Calculated properties

* monoclinic In₈Se₃S [Cm]: PBEsol mean Se–neighbor distance (6 nearest neighbors) 2.905 angstrom, mean S–neighbor distance (6 nearest neighbors) 2.836 angstrom
* monoclinic SnMg₃STeSe₂ [Cm]: HSE06 mean Se–neighbor distance (6 nearest neighbors) 2.853 angstrom, mean Te–neighbor distance (6 nearest neighbors) 2.979 angstrom